Simulation summary

Ir4Cu in I4/m, Ag substituting for Ir, 3.12% Ag by HSEsol (remark: doubtful: the k-mesh, or the interpolation on it, may be too coarse) => DOS within ~0.4 eV of E_F 0.594 states/eV per atom
cubic SnCuPtSc in F-43m by LAK => DOS within ~0.4 eV of E_F 0.299 states/eV per atom
monoclinic AlB3N2P2 in Cm, atomically thin sheet, 2-layer stack by HSE12 (remark: doubtful) => ionization energy 6.18 eV
tetragonal CdSrRb2As2 in P-4m2, substitutional Ga impurity at the Cd site, 1 of 4 replaced by SOGGA => computed maximum gap around the Fermi energy 0.269 eV, computed gap between the highest occupied and lowest unoccupied levels 0.000 eV
tetragonal B2NP(100) surface in P-4m2, 13.0 Å thick film by HSE06 => ionization energy 5.44 eV
tetragonal ordered Ag3In0.5Al0.5 in P4/mmm, substitutional Pt impurity at the Ag site (next to 8 Ag, 2 Al and 2 In), 1 of 24 replaced by PBEsol => substitution energy -0.72 eV
Hf3Zr5N8 in P-1, S substituting for N (site 2 of 4), 1 in 16 by r²SCAN (remark: doubtful) => substitution energy 2.43 eV
hexagonal Al3PdIr2Zr3(10-10) surface in P-62m, 18.5 Å thick film by r²SCAN => electron work function 3.94 eV